Simulation summary

## AlIn3Sr [No. 107]
r²SCAN results
absorptive part of the interband relative permittivity at 3 eV: 16
absorptive part of the interband relative permittivity at 5 eV: 3.6

## NpBrCl4 [No. 2]
r²SCAN+rVV10 shifted to the HSE06 gap results
static index of refraction (electronic only): 2.09
high-frequency dielectric constant ε∞: 4.37
n(589 nm): 2.42
birefringence in the long-wavelength limit: 0.153
optical birefringence at 589 nm: 0.465
direct optical absorption onset E_onset at 1 μm⁻¹: 1.85 eV